Simulation summary

Q: What does r2SCAN+rVV10 give for LaWB₄ (#55)?
A: The K_0 is 206 GPa.

Task: estimate the r2SCAN result for the Nb₂N₃ (112) surface (#137).
Answer: work function Φ 4.2 eV

Q: What does r2SCAN give for Mg₄MnTaN₆ (#5)?
A: The cell volume per atom is 10 Å^3/atom.

Task: estimate the r2SCAN result for scheelite-type PbWO4 (I41/a).
Answer: stabilisation energy of the self-trapped hole relative to the delocalised hole 0.21 eV and energy of the self-trapped hole level above the valence band maximum 1.24 eV

Task: estimate the r2SCAN+rVV10 result for Pb₁₈Ti₅TeO₃₆ (#8).
Answer: net magnetization 0.0 Bohr magnetons per atom

Task: estimate the r2SCAN result for Sr2ZnTeO6 (P21/c).
Answer: G 54 GPa and E 143 GPa

Q: What does r2SCAN give for a neutral oxygen-site vacancy (VO) in K₃BaTa₂W₂O₁₂ (#224) (O-rich conditions)?
A: The formation energy is 6.8 eV.

Q: What does r2SCAN give for Ir₃Au₂B₂ (#194)?
A: The crystallographic density D_x is 17.88 g/cc, the E_hull (compound itself excluded from the hull) is 78 meV/atom, the cohesive energy E_c is 5.90 eV/atom and the Fermi-level density of states is 0.44 per eV per atom.

Task: estimate the r2SCAN+rVV10 result for Zn₁₃Al₃ (#187).
Answer: cell volume per atom 15 Å^3/atom

Q: What does PBEsol give for RbWO₃ (#221)?
A: The ΔE_f is -2.1 eV/atom.

Task: estimate the r2SCAN result for KNbTeO₆ (#46).
Answer: crystallographic density D_x 4.31 g/cc, E_hull (compound itself excluded from the hull) -63 meV/atom and cohesive energy E_c 4.99 eV/atom

Q: What does r2SCAN give for the LaCuAl₃ (103) surface (#107)?
A: The surface energy σ is 1.4 J/m^2.

Task: estimate the HSE06 result for In2Mo3O12 (C2/c).
Answer: calculated band gap 4.4 eV

Q: What does r2SCAN+rVV10 give for Cs2CuTaSe4 (Fddd)?
A: The crystallographic density D_x is 5.20 g/cc, the E_hull (compound itself excluded from the hull) is -15 meV/atom and the cohesive energy E_c is 4.26 eV/atom.

Q: What does PBEsol give for Na₂Ni₃O₇ (#2)?
A: The net magnetization is 0.0 Bohr magnetons per atom.

Q: What does r2SCAN+rVV10 give for the AgCuZnGeO₄ (112) surface (#82)?
A: The surface energy σ is 0.8 J/m^2.

Task: estimate the r2SCAN result for KSc₃As₂Te₂ (#166).
Answer: net magnetization 0.0 Bohr magnetons per atom

Task: estimate the r2SCAN result for Ni₇Be₅ (#164).
Answer: net magnetization 0.0 Bohr magnetons per atom

Task: estimate the r2SCAN result for the (20-23) surface of ScNi4Si (P63/mmc) (no spin).
Answer: surface energy σ 2.0 J/m^2

Q: What does r2SCAN give for Cu9Al (Pmmn)?
A: The crystallographic density D_x is 8.43 g/cc, the E_hull (compound itself excluded from the hull) is 66 meV/atom, the cohesive energy E_c is 3.88 eV/atom and the Fermi-level density of states is 0.30 per eV per atom.

Q: What does r2SCAN+rVV10 give for InAl₇Sb₈ (#31)?
A: The cell volume per atom is 30 Å^3/atom.

Task: estimate the r2SCAN result for GdTi₄C₂O₄ (#10) (remark: the magnetic order is undecided).
Answer: net magnetization 0.6 Bohr magnetons per atom

Q: What does r2SCAN give for the MnCo₃B₂ (110) surface (#42)?
A: The surface energy σ is 2.6 J/m^2.

Task: estimate the r2SCAN result for Mg₃Co₈Ni₁₂B₆ (#225) (remark: the magnetic order is undecided).
Answer: maximum local magnetic moment 1.32 μB, μ_0M_s 0.44 T, abs(P(E_F)) 44 % and magnetic energy difference ΔE = E_other − E_FM (lowest-energy other order) 4 meV per magnetic atom